DFT results

[GGA-PBEsol] ordered La₄As₂.₅P₀.₅ (I-4), neutral As-site vacancy (site 2 of 2), 28-atom cell, μ_i = μ_i(pure element): formation energy = 3.83 eV
[LDA] UNi₂P₂ (I4/mmm), neutral Ni-site vacancy, simulation box of 25 atoms: density of states within about 0.4 eV of the Fermi level = 1.368 states/eV per atom, spin polarisation near the Fermi level = 36.77 %, net spin moment of the cell = 6.631 μB, largest spin moment on one atom = 1.258 μB
[GGA-PBEsol] TiVAl₂ (I4/mmm), (100) facet, 5.8 Å thick film: density of states within about 0.2 eV of the Fermi level = 0.798 states/eV per atom, spin polarisation near the Fermi level = -34.73 %, largest spin moment on one atom = 1.125 μB
[N12-SX] FrTl₂Cl₃ (I4/mmm), (100) facet, 4.7 Å thick film: electron affinity = 1.37 eV
[r²SCAN] CoPd₃ (P4/mmm), (110) facet, 3.8 Å thick film: density of states within about 0.2 eV of the Fermi level = 1.010 states/eV per atom, largest spin moment on one atom = 2.360 μB
[r²SCAN] open-framework Si (Si24) (Cmcm), Mo substituting for Si (site 3 of 3), 1 in 36: net spin moment of the cell = 2 μB, largest spin moment on one atom = 1.415 μB
[GGA-PBEsol] wolframite-type GaTaO4 (P2/c), H substituting for O (next to 2 Ga and 1 Ta), 1 in 16: substitution energy = 5.30 eV
[GGA-PBEsol] BaAu₂Ga₂ (I4/mmm), (100) facet, 9.1 Å thick film: surface energy = 0.86 J/m2
[HSE] Be₆NiZn (R-3m), (11-20) facet, 9.2 Å thick film: work function = 5.10 eV
[LDA] tetragonal thallium monosulfide (I4/mcm), (100) facet, 11.5 Å thick film: electron affinity = 4.84 eV
[r²SCAN+rVV10] KMnSbI₆ (P312), (11-20) facet, 15.1 Å thick film (remark: doubtful: the result may have an error that comes from the set-up or the analysis): largest spin moment on one atom = 4.627 μB
[r²SCAN] BaAu2P4 (Fddd), (100) surface, 6.5 Å film (remark: doubtful: it includes the strain energy of another functional's geometry): surface energy = 1.04 J/m2
[rigid-ion Morse (force field)] Al2O3 (P63/mmc), (10-10) surface, 5.2 Å film: surface energy = 2.31 J/m2; vs lab value: Al2O3 (phase not stated): mean surface energy 0.905 J/m² (face)
[HSE] SrScAgSeTe₂ (Cmcm), (110) facet, 8.1 Å thick film: ionization energy = 5.27 eV
[SCAN0] ordered Mg₀.₇₅Hg₀.₂₅S (Cmmm), neutral S on the Hg site, simulation box of 32 atoms: computed widest gap near the Fermi level = 1.926 eV, computed gap between filled and empty levels = 1.926 eV
[PET-OMat-S (machine-learned potential)] V₈Ru (I4/mmm): volume = 13.4 Å³/atom
[r²SCAN] La₂PTe (R3m), neutral P-site vacancy, simulation box of 28 atoms: density of states within about 0.4 eV of the Fermi level = 0.556 states/eV per atom
[MS-PBEl] Pt2AgTe3 (P-3m1), (0001) surface, 10.3 Å film: work function = 4.59 eV
[r²SCAN] La₂Fe₂CoPtB₄ (C222): density = 8.089 g/cm³, mean distance to the nearest neighbour = 2.200 Å, lattice constant a = 5.252 Å, lattice constant b = 10.22 Å, lattice constant c = 5.255 Å, mean distance from Co to its 4 nearest neighbours = 1.936 Å
[r²SCAN] Ta₄V₂C₃ (P3m1), neutral C-site vacancy (site 2 of 3), 36-atom cell, μ_i = μ_i(pure element): formation energy = 3.31 eV
[N12-SX] hexagonal YH3O3 (P63/m), (10-10) surface, 10.8 Å film (remark: doubtful: it includes the strain energy of another functional's geometry): surface energy = 0.24 J/m2
[rVV10] Ta₂Sn₂S₇Se (P3m1), P-for-S substitution (site 1 of 7), 1 of 28 replaced: substitution energy = 1.83 eV
[r²SCAN] FeVO₄ (iron orthovanadate) (Imma), F-for-O substitution (next to 1 V), 1 of 16 replaced: net spin moment of the cell = 1 μB, largest spin moment on one atom = 3.971 μB
[HSE] Hf3RhPd2Al3 (P-62m), (10-10) surface, 18.6 Å film (remark: doubtful: it includes the strain energy of another functional's geometry): surface energy = 2.10 J/m2
[r²SCAN] TiTaO₄ (P2/c), (010) facet, 11.3 Å thick film: largest spin moment on one atom = 0.724 μB
[GGA-PBEsol] Sr₂Ca₂SbBiO (I4mm): bulk modulus = 47 GPa
[HSE06+D3(BJ)] W₂Mo₃S₆Se₄ (Cm), atomically thin sheet, 1L: computed band gap = 2.06 eV
[SG4] V₃Mo₂Ru (Cmmm), (010) facet, 12.8 Å thick film (remark: doubtful: it includes the strain energy of another functional's geometry): surface energy = 3.08 J/m2
[r²SCAN] chalcopyrite magnesium silicon arsenide, Ru-for-Mg substitution, 1 of 10 replaced: lattice constant a = 5.889 Å, lattice constant c = 10.68 Å, mean distance from the doped site to its 4 nearest neighbours = 2.446 Å, change in volume per atom = -0.961 %
[BEEF-vdW] Fe2Rh2Pt5 (Fmmm): net magnetic moment = 0.98 μB/atom
[r²SCAN+SOC] HgZn₂S₃ (Pmm2), neutral S-site vacancy (site 3 of 4), 48-atom cell, μ_i = μ_i(pure element): formation energy = 1.96 eV
[r²SCAN] MgFeF₄ (C2/c), Cl-for-F substitution (next to 1 Fe and 2 Mg), 1 of 16 replaced: net spin moment of the cell = 16 μB, largest spin moment on one atom = 3.566 μB